Simulation summary

crystal, symmetry, system, functional, remark, result
Hf2TaSSe5, -, sheet, r²SCAN, -, a 3.651 Å; unit-cell edge length b 19.05 Å; thickness between the outermost atoms 3.218 Å
CoCu8, "I4/mmm, #139", "(001) facet, 5.3 Å thick film", r²SCAN, -, average nearest-neighbour interatomic distance 2.502 Å; distance between the top and bottom atomic planes of the slab 3.567 Å; minimum distance between any two atoms 2.499 Å
Fe3Co2Pt4Ni, "Pmm2, #25", "(110) facet, 8.6 Å thick film", HSE, -, electronic DOS in a window of about ±0.2 eV centered on the Fermi energy 0.297 states/eV per atom; spin polarisation in the vicinity of the Fermi level -36.71 %; maximum spin magnetic moment on a single atom 3.545 μB
Ga2Si2O7, "P2_1/c, #14", "(010) facet, 9.4 Å thick film", LDA, doubtful: it includes the strain energy of another functional's geometry, E_surf 1.27 J/m²
CaPd3Al2, "P6/mmm, #191", -, HSEsol, -, calculated energy band gap 0.00 eV
ordered Cd0.4Zn0.6Se, "I-4m2, #119", "(100) facet, 8.2 Å thick film", HSE, -, calculated energy band gap 2.44 eV
BaCuPS4, "I-4, #82", -, AM05, -, calculated minimum direct band gap 2.420 eV
C15 LuRh2, "Fd-3m, #227", "neutral N interstitial, 24-atom supercell", GGA-PBEsol, -, electronic DOS in a window of about ±0.4 eV centered on the Fermi energy 0.731 states/eV per atom
MgPd3P, P21/m, "(010) surface, 7.8 Å film", r²SCAN, -, electronic DOS in a window of about ±0.2 eV centered on the Fermi energy 0.488 states/eV per atom
Zr3Pd3PtAs4, "Cm, #8", -, HSE, -, calculated energy band gap 0.97 eV
NiGa2Al, P21/m, -, HSE, -, electronic DOS in a window of about ±0.4 eV centered on the Fermi energy 0.207 states/eV per atom
GaAlSeS, P-3m1, "sheet, 2 layers", HISS, -, calculated energy band gap 2.80 eV